We ran DFT-PBEsol on Sr2GaSbO6 (Fm-3m) (remark: doubtful) and found that its hole conductivity effective mass (directional harmonic mean) is 0.940 m₀.
When AlIn5Li6 (P3m1) is calculated with DFT-PBE, the ΔH_f is -0.3 eV/atom.